According to r2SCAN+rVV10, tetragonal CdZnSn2Sb4 (I-4, tetragonal) (absolute temperature 600 K) has a phonon thermal conductivity of 3.0 W/(m·K), a lattice thermal conductivity κ_pure of isotopically pure material of 3.0 W/(m·K), a polycrystalline lattice thermal conductivity (100 nm grain size) of 1.7 W/(m·K), a lattice thermal diffusivity (D_lat) of 2.4 mm²/s, an isochoric heat capacity Cv of 1.26 MJ/(m³ K) and a Cv-weighted anharmonic phonon linewidth as % of frequency of 2.9.